Calculated properties

PBEsol predicts that In substituting for Sn (site 3 of 3) in Pb5Sn3S4Se4 (space group Pmm2) (1 in 6) has a ΔE_sub of 0.23 eV.
LDA gives PdAl₄Si (space group R3̄m, No. 166) (remark: doubtful) an electronic DOS in a window of about ±0.4 eV centered on the Fermi energy of 0.340 states/eV per atom.
AM05 gives the (100) facet of HfSbTe (space group Immm, No. 71) (5.8 Å film) (remark: doubtful) an electronic DOS in a window of about ±0.2 eV centered on the Fermi energy of 0.432 states/eV per atom.
r2SCAN-L predicts that an iridium substitutional on platinum (Ir_Pt) in WPt₂ (space group Immm, No. 71) (1 in 18) (remark: doubtful: it includes the strain energy of another functional's geometry) has a ΔE_sub of 0.03 eV.
PBEsol predicts that BeAg₂SiTeSe₃ (space group P1, No. 1) has a Poisson's ratio from the Hill-averaged bulk and shear moduli of 0.353, a polycrystalline P-wave velocity of 3.970 km s⁻¹, an aggregate shear-wave velocity VS of 1.892 km s⁻¹ and a Debye temperature ΘD from the average sound velocity of 222.7 K.
PBEsol predicts that neutral interstitial hydrogen (Hᵢ) in CaInGaF₆ (space group P312, No. 149) (27-atom cell, from the pure elements) has an energy of formation of 1.86 eV.
r2SCAN predicts that ZrTiPd₆ (space group P6₃/mmc, No. 194) has an electronic DOS in a window of about ±0.4 eV centered on the Fermi energy of 0.328 states/eV per atom and an energy relative to the composition-weighted average of TiPd₃ and ZrPd₃ in their P63/mmc forms of 10.05 meV atom⁻¹.
PET-OMAD-S (machine-learned potential) gives the (110) facet of Sc₂HfIr₃ (space group P4/mmm, No. 123) (8.8 Å film) a specific surface energy of 1.91 J m-2.
PBEsol predicts that Ca₃ZnPS₂Cl (space group Immm, No. 71) has a formation energy per atom of -1.51 eV atom⁻¹.
rVV10 predicts that a 2D slab of C₂N₂H₅Cl (space group Cmc2₁, No. 36) (1 layer) (remark: doubtful) has an E_vac − E_CBM of 2.55 eV.
TASK gives a sheet of Sn2NiF6 (space group P-3) (1 layer) an E_vac − E_CBM of 3.88 eV.
HISS+SOC gives the (110) facet of Cs₂SiH₆ (space group Fm3̄m, No. 225) (5.9 Å film) a calculated E_gap of 3.68 eV.
PBEsol+DMFT predicts that an yttrium substitutional on lutetium (Y_Lu) in zircon LuVO₄ (1 in 6) has a maximum long-time d-shell magnetic moment in the paramagnetic phase of 0.059 Bohr magnetons and a maximum short-time (τ = 0) d-shell moment of 1.476 Bohr magnetons.
r2SCAN predicts that a neutral nickel-on-zinc antisite (Ni_Zn) (site 5 of 5) in Y₂NiZn₇ (space group P4̄m2, No. 115) (30-atom cell, from the pure elements) has an energy of formation of 0.13 eV.
HSE06 predicts that a neutral hafnium interstitial (Hfᵢ) in Cs₂HfBrI₅ (space group I4mm, No. 107) (36-atom cell, from the pure elements) (remark: doubtful: it includes the strain energy of another functional's geometry) has an energy of formation of 3.74 eV.
vdW-DF-cx predicts that Sr₂PtPd₃Si₄ (space group C222, No. 21) has an electronic DOS in a window of about ±0.4 eV centered on the Fermi energy of 0.474 states/eV per atom.
PBEsol predicts that a tin substitutional on silver (Sn_Ag) in orthorhombic AgCNS (1 in 8) has a ΔE_sub of 1.14 eV.
PBEsol gives the (110) facet of Ca₂Ti₂SnO₈ (space group C2/m, No. 12) (15.8 Å film) a valence band maximum below the vacuum level of 6.21 eV.
HSE06 predicts that the (010) facet of Rh₂B (space group Pnma, No. 62) (5.7 Å film) has a calculated E_gap of 0.00 eV.
As measured, Mo0.6W0.4Se2 (alloy, P63/mmc) has a smallest direct gap of 1.55 eV (single crystal, 300 K, A exciton transition energy, exciton binding not added, piezoreflectance). HSE06+D3(BJ) predicts that W2Mo3Se10 (space group Cm) has a calculated min. direct gap of 1.932 eV and a reciprocal of the direction-averaged inverse hole effective mass of 0.809 mₑ.
r2SCAN gives Zr2CoPd3Ge3 (space group Amm2) a lattice parameter a of 3.995 Å, a b of 10.65 Å, a c-axis lattice parameter of 6.791 Å, a density of 8.950 g/cc, a mean nearest-neighbour (NN) spacing of 2.580 Å and an avg. distance from Pd to its 10 NNs of 2.756 Å.
PBEsol predicts that the (101̄0) facet of AgAl₅ (space group P3̄m1, No. 164) (9.9 Å film) has a specific surface energy of 1.04 J m-2.
HSE06 gives the (100) facet of WTi₃Mo₂C₆ (space group C2/m, No. 12) (13.7 Å film) a calculated E_gap of 0.00 eV.
LDA predicts that the (110) facet of Ir₂InGa (space group P4/mmm, No. 123) (12.6 Å film) has an electronic DOS in a window of about ±0.2 eV centered on the Fermi energy of 0.554 states/eV per atom.